Si(001)-2×1 surface with a single subsurface C atom beneath the reactive site, otherwise clean, reaction GeH3* → GeH2* + H* (decomposition of an adsorbed fragment; the group's H moves to a surface Si atom that is three or more bonds from its site, and its Ge atom bonds to a surface Si atom that is two bonds from its site) at the two atoms of one dimer (Si-GeH3 and Si-H), slab model with a 2.36 nm² lateral cell by r²SCAN+rVV10 (remark: this method missed its lab check on barriers; other bonds change too) => barrier height 0.70 eV, reverse reaction barrier 2.31 eV
SiOCH, modeled as methylated amorphous SiO2 with 2.8 Si-CH3 and 1.4 OH per nm², reaction AcOH → OAc* + H* (by O-H scission, opening one of the surface's Si-O bonds; AcOH = acetic acid), 1.45 nm² of surface per supercell by rev-vdW-DF2//r²SCAN+rVV10 (remark: r2SCAN+rVV10 missed its lab check on barriers; a lower, reacted state exists; one patch of a glass that a learned potential made; the slab may have a lower form) => reaction barrier from the adsorbed state 1.65 eV
amorphous HfO2 at zero adsorbate coverage, etch step SOCl2(g) → Cl (on 1 Hf) + SOCl (on 1 Hf and 1 O) (SOCl2 breaking its S-Cl bond), periodic surface cell, 1.19 nm² in area by rev-vdW-DF2//r²SCAN+rVV10 (remark: not checked against measurements; one patch of a glass that a learned potential made) => energy barrier from the adsorbed state 0.37 eV, TS energy relative to separated reactants -0.86 eV, E_a,rev 1.49 eV
otherwise H-covered Si(001)-2×1 with rebonded SB steps, reaction SiH3* + H* → SiH2* + H2(g) (elimination from an adsorbed fragment; the group's H leaves with the other site's H) at two neighbouring rebonded atoms at a step's foot (Si-SiH3 and Si-H), 4.73 nm² cell by HSE06-D3(BJ)//r²SCAN+rVV10 with a CCSD(T) cluster correction (remark: not checked against measurements) => barrier height 3.39 eV, E_a,rev (from adsorbed products) 2.13 eV
clean Si(001) 2×1, reaction BH3(g) → BH2* + H* (dissociative adsorption; BH2 goes to the Sn atom and H to the Si atom) at the two atoms of one dimer (bare Si and bare Sn), slab model with a 2.36 nm² lateral cell by HSE06-D3(BJ)//r²SCAN+rVV10 (remark: r2SCAN+rVV10 missed its lab check on barriers) => energy barrier measured from the adsorbed state 0.25 eV, transition state energy with respect to the isolated reactants -1.33 eV, reverse reaction barrier 0.27 eV
bare Cu2O(111) surface, ligand transfer O* + SOCl2 → O-SOCl* + Cl*, which hands Cl to a top Cu atom (originally bonded to 1 O), periodic surface cell, 1.24 nm² in area by rev-vdW-DF2//r²SCAN+rVV10 (remark: not checked against measurements; a higher saddle may lie on the way; a lower path may exist; its electronic state is in doubt; the path was followed in a higher electronic state; the saddle covers only a later part of the step; the saddle may be that of another motion) => activation energy from the initial state 0.33 eV
bare TiN(100) surface, reaction thiophene → C4H3S* + H* (by C-H scission, with the H going to the surface's N), 1.16 nm² of surface per supercell by RPBE//r²SCAN+rVV10 (remark: r2SCAN+rVV10 missed its lab check on barriers; its electronic state is in doubt) => reaction barrier from the adsorbed state 0.91 eV, TS energy relative to separated reactants 1.28 eV
H-terminated GaN(0001), reaction GaCl(g) + H* → GaHCl* (insertion in a surface bond) at a surface Ga atom, 0.75 ML H coverage, 1.05 nm² surface cell by RPBE//r²SCAN+rVV10 (remark: not checked against measurements) => energy barrier measured from the adsorbed state 1.69 eV, transition state energy with respect to the isolated reactants 0.81 eV, reverse reaction barrier 1.49 eV
β-Si3N4(0001) with 6.0 NH2 and 6.0 NH per nm², etch step (*N)2(*NH)SiF + PF5(g) → (*N)2SiF2···*NH(PF4) (PF5 adding across the Si-N back bond (to *NH)), 1.50 nm² cell by r²SCAN+rVV10 (remark: this method missed its lab check on barriers; a higher saddle may lie on the way; other bonds change too; the saddle covers only a later part of the step) => activation energy E_a with respect to the adsorbed reactant state 4.31 eV, barrier height relative to the separated reactants 3.80 eV, overall barrier height (largest energy of any state relative to any preceding state) 4.31 eV
otherwise unpassivated Si(001)-(2×1), reaction SiH2Cl* → SiHCl* + H* (decomposition of an adsorbed fragment; the group's H moves to a surface Si atom that is three or more bonds from its site, and its Si atom bonds to a surface Si atom that is two bonds from its site) at the two atoms of one dimer (Ge-SiH2Cl and Ge-Cl), slab model with a 2.36 nm² lateral cell by rev-vdW-DF2//r²SCAN+rVV10 (remark: r2SCAN+rVV10 missed its lab check on barriers; a lower path may exist; other bonds change too) => barrier height 1.43 eV, reverse reaction barrier 2.22 eV
bare ruthenium(0001), reaction C3H7O* → C3H6 + O* + H* at a full inhibitor layer of isopropanol (bound by iPrOH → C3H7O* + ½ H2; 3.8 per nm²), 1.57 nm² of surface per supercell by optB88-vdW//r²SCAN+rVV10 (remark: r2SCAN+rVV10 missed its lab check on layers' densities and losses; the saddle may be that of another motion) => activation energy E_a 1.11 eV
Ge(110), with one H on each top Ge atom, etch step (*Ge)(*GeH)2GeH + H2O(g) → (*Ge)(*GeH)2Ge(OH) + H2(g) (H2O replacing H), 1.36 nm² cell by HSE06-D3(BJ)//r²SCAN+rVV10 with a ωB97M-V cluster correction (remark: r2SCAN+rVV10 missed its lab check on barriers) => activation energy E_a with respect to the adsorbed reactant state 1.99 eV, barrier height relative to the separated reactants 1.87 eV, E_a,rev (from adsorbed products) 1.89 eV, overall activation barrier including desorption (largest uphill energy difference from any state to a later one) 1.99 eV